DFT results

aqueous-phase Si–Cl bond scission in SiCl₃-Cl by water (aided by HF), plus 3 explicit H2O, etchant conc. 1 M, proceeding associatively / PBE0-D3(BJ)/SMD//B3LYP-D4 (remark: this method missed its lab check) / Gibbs free energy of the third intermediate (adduct) relative to the separated reactants at 25 °C 19.9 kJ/mol / ΔG_TS4 relative to the sum of the isolated reactants (Si-Cl scission, T = 25 °C) 23.9 kJ/mol / relative Gibbs energy of the post-reaction complex (25 °C, separated reactants as zero) -26.0 kJ/mol
bcc Mo(110) / Mo-terminated W5Si3-type Mo5Si3(110) junction, layers listed bottom to top, 18:4 commensurate supercell, up to 1.8% strain, close-packed directions misaligned by 7° between successive crystals / PBEsol (remark: the same calculation in r2SCAN missed its lab check; an idealized interface) / Wad (Mo₅Si₃ on Mo) 4.74 J/m2
Si(001)-(2×1) surface terminated with hydrogen except at the reaction site, band of the bend of H bonded to two Si (mixed with the bend of SiH bonded to two Si; the higher in wavenumber of 2 such; one mode per cell) at the reacting site after the step Cl* + H* → HCl(g) (with both atoms from the first of two neighbouring top atoms that aren't dimerised (SiH-Cl and SiH-H); each site atom also has an outer H), cell covering 2.4 square nanometres / rev-vdW-DF2 (remark: the product may have lower forms) / ν̃_harm 792 1/cm
organosilicate glass (SiCOH) with two methyl groups to three Si (modelled as Si27C18O45H54), reaction Si-O + NH3 → Si-NH2 + H-O of one molecule with one Si-O bond, at one 1.61 Å bond picked as typical, with the attacked Si bonded to 4 O, and the leaving O to 2 Si at an angle of 139° to the bond / r²SCAN+rVV10 (remark: barely checked against measurements; the glass is a bond-switching model; probably about 0.2 eV too low, to judge by coupled cluster on molecules) / TS energy (relative to the isolated molecule and bare glass) 1.69 eV / energy barrier relative to the most stable pre-reaction complex at the bond 1.93 eV
wurtzite Al₀.₇₅Sc₀.₂₅N with 6.25% Mg on the cation sublattice compensated by V_N on 2.08% of N sites, σ = 0, monodomain, single SQS configuration, Al₃₃Sc₁₂Mg₃N₄₇ / LDA (remark: the same calculation in r2SCAN+rVV10 missed its lab check) / piezo coefficient d33 24.4 pm/V / piezo coefficient d31 -8.6 pm/V / piezo coefficient d15 -3.0 pm/V / d33,f of a substrate-clamped film along the c axis 13.45 pm/V
amorphous InGaZnO4 (cooled at 3 K/ps), In atom (bonded to 5 O; 3.92 Å from the defect) at an O vacancy holding one H (charge +1; as H on metal; the missing O was bonded to 2 In, 1 Ga and 1 Zn; nearest metals In at 2.1 Å, Zn at 2.2 Å, Ga at 2.2 Å, In at 2.8 Å and Ga at 3.3 Å) / HSE06 on r²SCAN geometries (remark: such values missed their lab check, which had only other elements; a learned potential made the glass; includes a lasting rearrangement of the glass) / ¹¹⁵In nuclear quadrupole coupling constant (C_Q) 151 MHz
the gas-phase dissociative electron attachment e⁻ + Ni(O)H → NiO⁻ + H / B2GP-PLYP-D3(BJ)//ωB97X-D3(BJ) (remark: not checked against measurements; a ground state's spin is unsure) / thermochemical onset at 0 K 0.42 eV
dihafnium silicide (No. 140), hop of a host Hf atom into an adjacent Hf vacancy, jump vector (-0.31, 0.31, 0) in fractional coordinates, jump length 2.91 Å / PBEsol + a wind-force scattering model (remark: the same calculation in r2SCAN missed its lab check; its sign is often wrong in transition metals) / K (= Z*w·ρ, j ∥ jump direction, negative along the electron flow) 301 μΩ-cm
elementary step MoO₂Cl₂* → MoO₂Cl* + Cl* on Zn-covered Mo(110) with 14.3 preadsorbed Zn atoms per nm², 1.12 nm² of surface per periodic cell / r²SCAN+rVV10//rev-vdW-DF2 (remark: the same calculation in rev-vdW-DF2 missed its lab check on clean surfaces' barriers) / activation energy from the adsorbed reactant 0.18 eV / saddle-point energy with respect to the gaseous reactant -1.61 eV / ΔETS relative to the clean surface (gas-phase reference for both) 3.43 eV
elementary step SiCl₄* + * → SiCl₃* + Cl* on Mo₃Si(110) with Si termination / harmonic transition-state theory on RPBE//rev-vdW-DF2 (remark: DFT didn't follow the whole path) / log10 of the reverse rate coefficient in s⁻¹ per surface site at 300 °C, for unit coverages of the reacting species 0.0 / log10 of the probability of reaction per surface impingement from the gas at 300 °C -12.0
the reaction PH2* → PH* + H* on Co/Si-terminated CoSi(100) / r²SCAN+rVV10//rev-vdW-DF2 (remark: the same calculation in rev-vdW-DF2 missed its lab check; the slab's lower magnetic state isn't used) / activation energy from the adsorbed reactant 0.37 eV
substitutional defect In_W in an unsupported 2H-WSe₂ sheet one monolayer thick / rev-vdW-DF2 / ground-state charge for electron chemical potential at midgap 0.00 e
Sn(NMe2)4 adsorbed on Ru(0001), with a quarter layer of O in hcp hollows (2×2), 0.99 intact molecules per nm² / vdW-DF2 (remark: not checked against measurements; at best metastable, as a reacted form is lower in r2SCAN+rVV10; a bond of the surface opens) / adsorption energy, negative when adsorption is favourable -1.87 eV
single gas-phase pair of neutral Rh and Ir atoms, pair energy minus the sum of the isolated-atom energies, lowest state found / scalar-relativistic CCSD(T) (remark: not checked against measurements) / interatomic potential at 0.4 Å 7812.6 eV / interatomic potential at 1 Å 245.8 eV
rhombohedral BaTiO3 (R3m), Fe on Ba's site / r²SCAN with HSE06 band edges (remark: this method missed its lab check on levels) / zero-phonon line (ZPL) for hole capture at q = 0 2.43 eV / Franck-Condon shift dFC for capture of a hole by a center of charge 0 1.69 eV / mean energy of the phonons coupled to hole capture by a centre of charge 0 38 meV / lower bound on the Huang–Rhys factor S for hole capture in charge state 0 44.2 / classical energy barrier for hole capture by multiphonon emission at charge 0 0.08 eV
C₂H₆(ads) → 2 CH₃(ads) on Rh(211) / RPBE//rev-vdW-DF2 / saddle-point energy with respect to the gaseous reactant 1.83 eV